HSE06 run on potassium ad-atom on a single freestanding sheet of 2H-phase WSe2 (remark: depends on the cell's size; not checked against measurements) finished: binding energy of the free neutral atom to the sheet (positive if bound) = 0.90 eV
RPBE//rev-vdW-DF2 run on IrF4(ads) on IrSi(011) (b < a < c setting) with outermost Si layer (remark: the same calculation in rev-vdW-DF2 missed its lab check on binding energies; some starts fell apart, so it may be short-lived) finished: harmonic ΔG_ads at 200 °C, 10 Pa = -1.84 eV, harmonic ΔG_ads at 300 °C, 10 Pa = -1.57 eV, harmonic ΔG_ads at 400 °C, 10 Pa = -1.30 eV
HSE06 on r2SCAN geometries run on amorphous ternary oxide containing indium and zinc in a mole ratio of 1 to 5, O atom (bonded to 1 In and 3 Zn; 2.68 Å from the defect) at interstitial H (charge +1; as a hydroxyl; nearest metals Zn at 2.4 Å, Zn at 2.5 Å, Zn at 2.6 Å, Zn at 2.6 Å and Zn at 2.7 Å) (remark: such values missed their lab check; a learned potential made the glass; includes a lasting rearrangement of the glass) finished: ¹⁷O quadrupolar coupling constant C_Q = 4.47 MHz
r2SCAN+rVV10//rev-vdW-DF2 run on *RuO3(OH) + *H → *RuO3 + *H2O on Ru(10-11) (remark: this method puts whole depositions too far uphill; a bond is so stretched that an adsorbate may be little more than its pieces) finished: ΔrE for separately adsorbed species = 0.76 eV
rev-vdW-DF2 run on dissociation of adsorbed SiC into C* and Si* on Mo(110) finished: breaking C-Si bond distance at the TS = 2.50 Å, magnitude of the imaginary vibrational wavenumber at the saddle point, slab kept rigid = 150 cm-1, Bader charge on the adsorbate in the transition state (net) = -1.19 e, ZPE difference between transition state and initial state = -0.02 eV
r2SCAN+rVV10 run on Al dopant on the Hf site at the 180° (010) domain wall in orthorhombic Pca2_1 HfO2, defect at (0, 0, 0) of the nonpolar prototype cell, charge state -1, one per 53 Å² of a wall that preserves the tetragonal pattern and polar-layer registry and moves with each O staying in its cation tetrahedron (remark: not checked against measurements; the wall slides freely from some places; uncorrected for its images' field, which can attract the wall) finished: overall activation energy for the domain wall to cross the defect, easier direction = 0.559 eV, Ea for domain-wall motion past the defect (overall, hard direction) = 0.560 eV
HSE06 run on periclase (MgO), zirconium dopant on a magnesium site, global-minimum configuration found for each charge state (remark: the supercell may bias an open shell's anisotropy; not checked against measurements) finished: biaxial strain coefficient of the defect formation energy ((001) plane, tensile positive), lowest value over all orientations, charge state 0 = -162 meV/%, upper bound over defect orientations of the formation energy change per unit tensile biaxial strain in the (001) plane, defect charge 0 = -115 meV/%, dE_f/dε for uniaxial stress ∥ [110] (ε > 0 in tension, q = 0, min. over orientations) = -77 meV/%, strain derivative of the defect formation energy for uniaxial stress along [110] (tensile strain positive), charge state 0, maximum over defect orientations = -55 meV/%
LAK on r2SCAN geometries run on amorphous In-Ga-Zn oxide (In:Ga:Zn = 4:2:3), O atom (bonded to 1 In, 1 Ga and 2 Zn; 2.96 Å from the defect) at an O vacancy holding one H (charge +1; as H on metal; the missing O was bonded to 3 In; nearest metals In at 2.1 Å, In at 2.2 Å, In at 2.4 Å, In at 3.1 Å and In at 3.2 Å) (remark: such values missed their lab check; a learned potential made the glass) finished: ¹⁷O quadrupolar coupling constant C_Q = -2.46 MHz
ωB97M-V/SMD//B3LYP-D4 run on aqueous Si(SiH3)(NH2)2-NHSiH3, before any attack on the bond shown by the dash finished: Wiberg index of the scissile Si–N bond to the leaving group = 0.77, IAO partial charge of the central Si = 1.38 e, leaving N atom charge (IAO) = -1.19 e, highest occupied molecular orbital (HOMO) energy = -9.149 eV, E(LUMO) (may correspond to a diffuse state) = 0.913 eV
LDA on r2SCAN+rVV10 geometries run on O-site vacancy at the (100)-plane 180° domain wall in Pca2₁ orthorhombic ZrO2, with the tetragonal pattern reversed and the polar layers in register, charge 0, defect at (0.25, 0.75, 0.25) of the non-polar parent's cell, 3-fold O site, one defect per 51 Å² of wall, wall moving with oxygen crossing the cation plane (remark: not checked against measurements) finished: pristine-wall migration barrier for the same area of wall = 0.103 eV
r2SCAN with half a core hole run on amorphous InGaZnO4 (cooled at 270 K/ps), O atom (neighbours Ga at 1.83 Å (which has 4 O), Zn at 2.07 Å (4 O), Zn at 2.07 Å (3 O), In at 2.14 Å (6 O); 3.06 Å from the defect) at an O vacancy (charge +2; the missing O was bonded to 1 In, 1 Ga and 1 Zn; nearest metals Zn at 2.1 Å, In at 2.5 Å, Ga at 3.0 Å, Ga at 3.1 Å and Ga at 3.5 Å) (remark: such values missed their lab check; a learned potential made the glass) finished: defect-induced shift of the same atom's O K-edge onset = 0.71 eV, O K-edge XANES centroid shift (same atom, with defect minus without) = 0.37 eV
HSE06-D3(BJ)//r2SCAN+rVV10 run on non-crystalline HfO2 with 6.7 surface OH groups per square nanometer, reaction O-H* + PH3 → O-PH2* + H2, cell footprint 1.19 nm² (remark: not checked against measurements; one patch of a glass that a learned potential made) finished: E(adsorbed products) − E(separated reactants) = -0.11 eV, reaction energy from the separated reactants to the separated products = 0.00 eV, desorption energy of the gaseous by-product = 0.11 eV